Calculated properties

r2SCAN+rVV10 predicts that SnIn$_{2}$Se in #122 has a real permittivity ε′ at 633 nm of 10 and an imaginary permittivity ε″ at 633 nm of 13.